Calculated properties

With r2SCAN, we obtain for an O atom (of a hydroxyl; neighbours In at 2.16 Å (which has 5 O), In at 2.18 Å (5 O); H at 0.982 Å; 0.98 Å from the defect) at an O vacancy holding two H (charge +2; as one H on metal and a hydroxyl; the missing O was bonded to 3 In and 1 Ga; nearest metals In at 2.2 Å, In at 2.2 Å, In at 2.3 Å, Ga at 2.4 Å and In at 3.1 Å) in amorphous In-Ga-Zn oxide (In:Ga:Zn = 4:1:1) (remark: such values missed their lab check; a learned potential made the glass; the sign means little, as η is near 1) a quadrupole coupling C_Q of ¹⁷O of 5.63 MHz and a field-gradient asymmetry η of 0.84.

Calculations on an O atom (bonded to 1 Ga and 3 Zn; 3.35 Å from the defect) at an O vacancy holding one H (charge +1; as H on metal; the missing O was bonded to 1 In and 2 Zn; nearest metals Zn at 1.8 Å, In at 2.0 Å, Zn at 2.8 Å, Zn at 2.9 Å and Zn at 3.0 Å) in a-InGaZnO (In:Ga:Zn = 1:1:2) with r2SCAN (remark: such values missed their lab check; a learned potential made the glass) yield a quadrupole coupling C_Q of ¹⁷O of 3.03 MHz and a field-gradient asymmetry η of 0.41.